Computed values

Task: estimate the HSE06 ΔSCF on r2SCAN+rVV10 geometries result for an O atom (bonded to Mo; accepting an H bond from O; one of 2 alike) of intact adsorbed MoO2Cl2 on hydroxylated MgO(111), with 13.1 bridging OH per nm² (coverage 1.09 per nm²) (remark: not checked against measurements; a bond of the surface opens; less sure, as electrons probably drifted into a level that the hole pulls down).
Answer: ΔBE(O 1s) vs. O bonded to Mo in MoO2Cl2(g) -4.09 eV

Task: estimate the DFT-HSE06 result for an interstitial H atom neighboring Ag replacing Zn (H(i)–Ag(Zn)) in zinc-blende ZnS in F-43m, cubic (most stable configuration of each charge state) (remark: the pair may not be bound; not checked against measurements).
Answer: charge-state -2 relaxation volume, Fermi level pinned to the valence band edge 13.4 Å^3, charge-state -2 relaxation volume, Fermi level pinned to the conduction band edge -6.8 Å^3, lower bound over defect orientations of the formation energy change per unit tensile biaxial strain in the (001) plane, charge -2, Fermi level at VBM -53 meV/%, maximum dE_f/dε over defect orientations for biaxial tensile strain in the (001) plane, q = -2, E_F at the VBM -50 meV/%, dE_f/dε for uniaxial stress ∥ [110] (ε > 0 in tension, q = -2, E_F = E_VBM, min. over orientations) -38 meV/% and maximum strain derivative of the defect formation energy over orientations, uniaxial tension along [110], charge state -2, Fermi level at the VBM -13 meV/%

Task: estimate the DFT-HSE06 result for Be on Ga's site next to Zn on Ga's site in wurtzite GaN in P63mc (charge -1, spin 1/2, about C1 symmetry, nucleus: Ga with 4 N at 1.95 to 1.97 Å, 4.59 Å from the atom with the most spin) (remark: the sign means little, as η is near 1).
Answer: C_Q(⁶⁹Ga) 6.07 MHz and quadrupole asymmetry parameter 0.98

Task: estimate the DFT-PBEsol result for the band of the O-H stretch of weakly hydrogen-bonded OH bonded to Ga (one mode per cell) at the reacting site before the step O-H* + SiH3(NiPr2) → O-SiH3* + HNiPr2 on amorphous InGaZnO4 surface model (OH coverage = 6.9 nm⁻²) (cell area 1.2 nm²) (remark: one small patch, and a learned potential made the glass).
Answer: average interatomic distance in the bonds that stretch 0.985 Å

Task: estimate the r2SCAN on HSE06 geometries result for an In vacancy defect neighboring Mo replacing In (VIn–MoIn) in bixbyite indium(III) oxide (charge +1, spin 1/2, on the In site with 6 O at a mean 2.18 Å and the In site with 6 O at a mean 2.19 Å, about C1 symmetry, nucleus: In with 6 O at 2.13 to 2.22 Å, 4.16 Å from the atom with the most spin) (remark: this charge is never the stable one).
Answer: indium-115 quadrupole coupling constant eQV_zz/h 156 MHz and site spin magnetisation (Voronoi-cell integration) 0.000 electrons

Task: estimate the ωB97M-V//ωB97X-D3(BJ) result for the vapor-phase conversion of Ti(CH3)Cl3 and SiH2Cl2 into TiH(CH3)Cl2 and SiHCl3 by exchange of ligands (remark: not checked against measurements).
Answer: H(TS) − H(separated reactants) at 298 K on the singlet (S = 0) surface 108.4 kJ/mol

Q: What does HISS give for a regular Hf-O bond in the near-interface region of HfO2 on the (001) surface of Ge (1.8 Å into the amorphous HfO2 from interface 1, the upper (001) face of Ge against HfO2, total charge 0, reaction: among the atoms of Hf-O + H2O, a step that breaks Ge-Ge, O-Hf, O-Hf, Hf-O and O-H and forms Ge-O, Hf-O, Hf-O and O-H) (remark: one path at one site in one model; a more direct path may be much lower; an end point may not be fully relaxed; not checked against measurements)?
A: The reverse barrier is 2.41 eV.

Task: estimate the DD-r2SCAN result for Os replacing Ti (OsTi) in tetragonal STO in I4/mcm, tetragonal (overall spin moment 1 μB when the defect charge is +3, 2 μB when it is +2) (remark: the carrier changes its orbital on the way; depends on the cell's size; may include a distortion of the host itself; from an extrapolated curve; such barriers missed their lab check, and real ones can be far lower).
Answer: classical activation energy for electron capture at charge +3, from the CC diagram 0.91 eV and classical hole-capture energy barrier from the crossing of the configuration-coordinate curves, initial charge +2 0.04 eV

Task: estimate the LAK on r2SCAN geometries result for an O atom (bonded to 1 In, 1 Ga and 1 Zn; 3.73 Å from the defect) at an O vacancy with one H 2.9 Å away (charge -1; as H on metal; the missing O was bonded to 1 Ga and 2 Zn; the metals nearest to the vacant site are Ga at 1.5 Å, Zn at 1.7 Å, Zn at 1.8 Å, Zn at 2.7 Å and Ga at 3.3 Å) in In-Ga-Zn oxide (amorphous, 1:3:6 metal atomic ratio) (remark: such values missed their lab check; a learned potential made the glass; metals trap two of the electrons, and in HSE06 such forms are almost never as stable as charge +1).
Answer: electric quadrupole coupling constant C_Q of the O-17 nucleus 4.50 MHz

Q: What does DFT-HSE06 give for interstitial O near the a-HfO2/a-Al2O3 interface (1.5 Å from interface 1 in a-Al2O3, bonded to 2 O for q = +2 and to 2 Al + 1 Hf for q = -2) (remark: one site in one model; a metastable level; the glass itself may hold the carrier; this method missed its lab check)?
A: The +1/0 trap level above the valence band edge of amorphous Al2O3 is 0.16 eV and the E_C − E_t (+1/0, a-Al2O3) is 5.28 eV.

Q: What does r2SCAN ΔSCF on r2SCAN+rVV10 geometries give for a Hf atom (in C4H13HfN2O; bonded to 2 N and O, and to 2 O of the surface) of the adsorbed product of the step O-Hf(NMe2)3* + H2O → O-Hf(NMe2)2(OH)* + HNMe2 (earlier: Hf(NMe2)4 binds at O-H and loses NMe2 as HNMe2) on am-HfO2 with a surface OH concentration of 6.7 per nm² (adsorbed at a surface density of 0.84 × 10¹⁴ per cm²) (remark: its lab check passed, but had no case like this; one small patch, and a learned potential made the glass; the product may have lower forms; less sure for a transition metal in a compound)?
A: The Hf 4f7/2 relative binding energy (substrate line set to zero) is -0.23 eV, the Hf 4f7/2 initial-state shift vs. the substrate line is -0.46 eV and the final-state contribution to the Hf 4f7/2 core-level shift relative to the substrate peak is 0.23 eV.

Task: estimate the DFT-r2SCAN result for Al,H-codoped polar orthorhombic Hf0.5Zr0.5O2 (Pca2₁) with Al on 3.12% of cation sites and H on 1.56% of anion sites (σ = 0, Zr16Hf15AlO63H SQS (one configuration), homogeneous P reversal through Pbcm, O anions traversing the metal planes) (remark: not checked against measurements).
Answer: polarization switching barrier 161.4 meV per formula unit, energy of the polarization-reversed state with respect to the starting state, for a fixed dopant arrangement 16.3 meV per formula unit and c-axis spontaneous polarization, half the polarization change on switching 71.5 μC/cm2

Task: estimate the RPBE//r2SCAN+rVV10 result for the reaction Sc* + 3 F* + 2 NH3(g) → Sc vacancy + ScF(NH2)2(g) + 2 HF(g) at a top Sc atom (originally bonded to 5 F) on ScF3(100) at its fivefold site (1.62 nm² surface cell) (remark: r2SCAN+rVV10 missed its lab check on which materials etch; includes a rearrangement of the surface; the vacancy's form may be peculiar to r2SCAN+rVV10).
Answer: overall reaction energy per removed atom 7.27 eV

Q: What does ωB97M-V/SMD//B3LYP-D4 give for TS4 of Ta-O bond breaking in TaO(OH)2-OTaO(OH)2 (Ta2O5 cluster model) by the HF2⁻ anion in water (3 further explicit waters, etchant at 1 mol/L, a path on which the metal first binds the new group; at this point: 2 H transfers)?
A: The Ta-O WBO (bond to leaving group) is 0.69, the IAO atomic charge at the Ta centre is 2.04 e and the leaving O atom charge (IAO) is -0.86 e.

Task: estimate the r2SCAN+rVV10 result for (Li, Al) co-doped layered hexagonal ZnO with 16.7% Li and 16.7% Al on the cation sites, layers held flat (σ = 0, single SQS configuration, Zn32Li8Al8O48) (remark: not checked against measurements).
Answer: a-axis length 3.393 Å and c-axis lattice constant 4.277 Å

Q: What does DD-r2SCAN give for F replacing C (FC) in 3C-silicon carbide (overall spin moment 1 μB when the defect charge is +2, 0 μB when it is +1)?
A: The ΔQ (+2/+1) is 4.40 amu^½ Å and the maximum ionic displacement between the +2 and +1 charge states is 0.72 Å.

Q: What does DFT-HSE06 give for Ge replacing Y neighboring Ca replacing Y (GeY–CaY) in C-type yttria (most stable configuration of each charge state) (remark: its two charges lie on unlike sites or axes; not checked against measurements)?
A: The (0/+) defect level above the top of the valence band is 0.96 eV, the pressure coefficient of the (+1/0) charge transition level with respect to the valence band edge is -10 meV/GPa and the pressure coefficient of E_C − ε(+1/0) is 39 meV/GPa.

Task: estimate the G0W0@ωB97X-D3(BJ)//ωB97X-D3(BJ) result for gaseous ScCl3(C2H4) (name: trichloro(ethylene)scandium) (remark: not checked against measurements).
Answer: vertical ionization energy from occupied level 7 (counted from the HOMO, degenerate levels as one) 16.6 eV, vertical ionization energy from occupied level 8 (counted from the HOMO, degenerate levels as one) 18.1 eV, vertical ionization energy from occupied level 9 (counted from the HOMO, degenerate levels as one) 21.3 eV, vertical ionization energy from occupied level 10 (counted from the HOMO, degenerate levels as one) 24.0 eV and vertical ionization energy from occupied level 11 (counted from the HOMO, degenerate levels as one) 26.5 eV

Q: What does DFT-r2SCAN give for a Ga atom (with a share of the trapped electrons; neighbours O at 1.82, 1.85, 1.90 and 1.91 Å; nearest metal Ga at 2.80 Å; 2.4 Å from the defect) at an O vacancy (charge 0; the missing O was bonded to 3 Ga; nearest metals Ga at 1.5 Å, Ga at 1.8 Å, Ga at 2.4 Å, Zn at 3.2 Å and Ga at 3.5 Å) in amorphous Ga-Zn oxide (Ga:Zn = 5:1) (remark: a learned potential made the glass)?
A: The additional s electron count in the atom's sphere compared with its defect-free value is 0.08.

Q: What does optB88-vdW//rev-vdW-DF2 give for HBr adsorbed on Si-terminated Mo3Si(110) precovered with 7.4 Br per nm² (surface cell area 1.35 nm²) (remark: the same calculation in rev-vdW-DF2 missed its lab check on clean surfaces; an adsorbed state may be short-lived; it binds differently on the clean surface)?
A: The change in adsorption energy relative to the clean surface (positive = weaker binding) is 0.08 eV.

Task: estimate the DFT-HSE06 result for Zn replacing Al neighboring Cl replacing O (ZnAl–ClO) in alpha-aluminum oxide (most stable configuration of each charge state) (remark: not checked against measurements).
Answer: minimum principal component of the elastic dipole tensor for q = 0 (positive = expansive) 18.2 eV, intermediate principal elastic dipole component, charge 0 (sign convention: positive = expansive) 25.7 eV and largest principal value of the elastic dipole tensor in charge state 0 (positive for lattice expansion) 34.0 eV

Task: estimate the PBE0-D3(BJ)//ωB97X-D3(BJ) result for the gas-phase protolysis Al(CH3CH(CH3)O)(CH3)2 + CH3C(O)OH → Al(CH3CH(CH3)O)(CH3C(O)O)(CH3) + CH4 (remark: the same calculation in ωB97M-V missed its lab check on activation energies).
Answer: H(TS) − H(separated reactants) at 298 K on the singlet (S = 0) surface -82.7 kJ/mol

Task: estimate the PBE0-D3(BJ)//ωB97X-D3(BJ) result for the reactant complex of the gas-phase addition Nb((CH3)3CN)(N(CH3)2)3 + SiH2Cl2 → Nb(SiH2ClNC(CH3)3)(N(CH3)2)3Cl (multiplicity: singlet) (remark: not checked against measurements).
Answer: enthalpy change from the free reactants at 298 K -49.5 kJ/mol

Q: What does RPBE give for a Sn substitutional neighboring a N substitutional (SnGe–NGe) in diamond-cubic germanium in Fd-3m, cubic (at the measured lattice, charge -1, Cs symmetry, local vibrational mode: the 2nd highest of 2) (remark: the structure may be metastable in r2SCAN)?
A: The harmonic mode frequency ω (64-site supercell, Brillouin zone sampled at one point) is 492 cm^-1.

Task: estimate the transition-state theory on r2SCAN+rVV10 result for the reaction O-H* + O-Ni(acac)* → (O)2Ni* + Hacac (later ligand exchange; following O-H* + Ni(acac)2 → O-Ni(acac)* + Hacac; the grafted Ni is bonded to one O, one OH and one Si of the surface) on OH-covered a-SiO2 with 4.1 OH nm⁻² (1.45 nm² surface cell) (remark: this method missed its lab check on barriers; a second program differs on some of this step's energies; a spin crossing wasn't calculated; a structure isn't fully relaxed; one patch of a glass that a learned potential made; the products lie above the transition state).
Answer: log10 of the rate coefficient for crossing the barrier, in s⁻¹, at 100 °C 3.3, log10 of the rate coefficient for crossing the barrier, in s⁻¹, at 200 °C 5.2, log10 of the rate coefficient for crossing the barrier, in s⁻¹, at 300 °C 6.5 and log10 of the rate coefficient for crossing the barrier, in s⁻¹, at 400 °C 7.3

Task: estimate the RPBE on rescaled r2SCAN geometries result for an interstitial Ar atom (Ar(i)) in iridium in Fm-3m, cubic (preferred site, Ar with 4 neighboring Ir, referenced to gas-phase Ar) (remark: not checked against measurements; the small cell strains the interstitial, raising its energy).
Answer: energy of solution ΔE_sol (ZPE not included) 15.58 eV and solution energy including r2SCAN zero-point energy 15.65 eV

Q: What does DFT-r2SCAN give for an O atom (bonded to 2 Ga and 1 Zn; 2.95 Å from the defect) at interstitial H (charge -1; as H on metal; nearest metals Ga at 1.5 Å, Ga at 2.6 Å, Ga at 2.8 Å, Ga at 3.1 Å and Zn at 3.1 Å) in amorphous Ga-Zn oxide (Ga:Zn = 2:1) (remark: not checked against measurements; a learned potential made the glass; usually not the lowest form at this charge; includes a lasting rearrangement of the glass; without the cell's charged background, about 0.2 eV higher per unit of positive charge; with the core hole its sign may differ)?
A: The O 1s XPS binding energy shift (initial-state approximation) referenced to the mean of all O sites in the defect-free film is -0.08 eV and the initial-state ΔBE(O 1s) vs. the same atom without the defect is 0.05 eV.

Q: What does r2SCAN ΔSCF on r2SCAN+rVV10 geometries give for a C atom (in CH3; bonded to 3 H, and to Zn of the surface) of reacted AlMe3 (split into C2H6Al (on O) and CH3 (on Zn)) on ZnO(0001) (wurtzite, hydroxylated, 5.6 bridging OH/nm²) (adsorbed at a surface density of 0.92 × 10¹⁴ per cm²) (remark: its lab check passed, but had no case like this; the slab has an unscreened polarization field; the slab's own field lowers the top's lines by roughly 0.2 eV against the substrate's; other products may be lower)?
A: The BE(C 1s) relative to E_vac of the surface prior to adsorption (single-line experimental calibration) is 286.40 eV.

Q: What does r2SCAN on r2SCAN+rVV10 geometries give for a surface O atom (bonded to 2 Ta, and to Ta of the adsorbate; 1.9 Å below the adsorbate-free surface's top heavy atom) beside the adsorbed product of the step O-H* + O-Ta(NMe2)4* → (O)2Ta(NMe2)3* + HNMe2 (earlier: Ta(NMe2)5 binds at O-H and loses NMe2 as HNMe2) on am-Ta2O5 with a surface OH concentration of 4.7 per nm² (adsorbed at a surface density of 0.79 × 10¹⁴ per cm²) (remark: one small patch, and a learned potential made the glass; the surface is metastable, as it has a lower form; the product may have lower forms)?
A: The Bader atomic charge q(O) in the electronic ground state is -1.26 e and the atoms-in-molecules (AIM) charge on O with the core vacancy present and its charge counted is -0.78 e.

Task: estimate the RPBE on r2SCAN geometries result for K substituted at the Ru position in non-crystalline Ru37Ta37N26 (arithmetic mean over sites) (remark: not checked against measurements; a learned potential made the glass; some hops differ from the host atom's; only 1 site gave a value; sites were chosen for an easy hop of the host's atom).
Answer: binding energy to a neighboring Ru vacancy (positive = attractive) 0.80 eV

Task: estimate the rev-vdW-DF2 result for SiH2I* → SiH2* + I* on Co/Si-terminated CoSi2(110) (remark: not checked against measurements).
Answer: Δ_rE for separately adsorbed species -0.30 eV

Q: What does LC-ωPBE-D3(BJ)/SMD//B3LYP-D4 give for Si-H bond oxidation by H2SO5 in aqueous solution (Si cluster model Si(SiH3)2(OH)-H) (3 extra explicit H2O, preassociated etchant at 1 mol/L, multistep oxidation) (remark: this method missed its lab check)?
A: The ΔG‡ at 25 °C (maximum rise in G from the reactants or any prior minimum) is 132.4 kJ/mol and the per-bond log10 TST rate (rate in s⁻¹) for 1 M preassociated etchant at T = 25 °C is -10.4.